According to MACE-MPA-0 (machine-learned potential), Mg₂Zn₃HgO₆ (C2, no. 5) (remark: doubtful: the cell and its end members may not have kept one structure) has a ΔE_mix vs. C2/m Mg₅HgO₆ and C2/m Zn₅HgO₆ of 1.017 meV per atom.
According to PBEsol+D3(BJ), Mg₄ZnHgO₆ (C2/m, no. 12) (remark: doubtful: the cell and its end members may not have kept one structure) has a ΔE_mix vs. C2/m Mg₅HgO₆ and C2/m Zn₅HgO₆ of -3.474 meV per atom.